Calculated properties

According to PBEsol, the (11-20) surface of Cd2SeTe (space group P3m1) (4.4 Å film) has an electron affinity of 3.5 eV.
At the PBE level, ferroelectric orthorhombic ZrO2(010) surface (film thickness 5.1 Å) shows an electron affinity of 3.9 eV. In experiments on ZrO2 (phase not stated), the electron affinity is 2.07 eV.
According to PBEsol, wurtzite CdTe(10-10) surface (space group P6_3mc) (film thickness 4.0 Å) has an electron affinity of 3.6 eV. As measured, CdTe (zinc blende, F-43m) has an electron affinity of 4.3 eV.
At the HSE06 level, a 2D sheet of SnZnSe2 (space group R3m) (2 layers thick) (remark: doubtful) shows an electron affinity of 5.6 eV.
At the HSE06@PBE level, SnO2(0001) surface (space group P3_121) (film thickness 12.5 Å) shows an electron affinity of 5.5 eV. Experiment gives SnO2 (P42/mnm) an electron affinity of 4.45 eV.
According to PBEsol, HfZrO4(001) surface (space group P2_1) (film thickness 10.5 Å) has an electron affinity of 1.5 eV.
According to PBEsol, Pb3Se2Te(110) surface (space group I4/mmm) (film thickness 9.3 Å) has an electron affinity of 3.9 eV.
At the r²SCAN level, a sheet of SnPbGe6S3Se5 (remark: doubtful: it relaxed to a cell whose proportions differ from the given one's by over 8%) shows an electron affinity of 3.6 eV.